Computed values

formula  space group  case  theory  result
Al5AsTeSe3  Imm2  -  r²SCAN  N(E) within ~0.4 eV of E_F 0.324 states/eV per atom; arithmetic mean of the Voigt and Reuss shear moduli 15.90 GPa; polycrystalline Young's modulus (Hill) 43.60 GPa; highest Γ-point phonon frequency of the simulation cell 269.7 cm⁻¹; isotropic Poisson ratio (VRH) 0.371; v_L (polycrystal) 4.125 km s⁻¹
HfRhSi (hafnium rhodium silicide)  Pnma, no. 62  neutral Rh vacancy, supercell size: 24 atoms  GAM  N(E) within ~0.4 eV of E_F 0.656 states/eV per atom
CaTaNi6 intermetallic  P4/mmm, no. 123  -  N12  N(E) within ~0.4 eV of E_F 0.798 states/eV per atom
Mg2ScPd3 intermetallic  P4/mmm, no. 123  neutral Pd-on-Mg antisite, supercell size: 24 atoms  WC  N(E) within ~0.4 eV of E_F 0.438 states/eV per atom
MgYPd intermetallic  P-62m, no. 189  Mn dopant on a Mg site, 1-in-9 replacement  HSE06  N(E) within ~0.4 eV of E_F 0.633 states/eV per atom; spin polarization near the Fermi level -1.28 %; total spin magnetic moment of the cell 4.723 μB; highest spin magnetic moment among all atomic sites 4.567 μB
Pt3AgCu8 intermetallic  Pmmm, no. 47  Fe dopant on a Pt site (next to 12 Cu), 1-in-12 replacement  r²SCAN  N(E) within ~0.4 eV of E_F 0.406 states/eV per atom; spin polarization near the Fermi level -14.42 %; total spin magnetic moment of the cell 3.686 μB; highest spin magnetic moment among all atomic sites 3.258 μB
Zr3Cu4Ge2 (zirconium copper germanide)  P31m, no. 157  Pt dopant on a Cu site (9-fold site), 1-in-12 replacement  AM05  N(E) within ~0.4 eV of E_F 0.424 states/eV per atom
Ba2SnBiO6  Fm-3m  -  LAK  N(E) within ~0.4 eV of E_F 0.105 states/eV per atom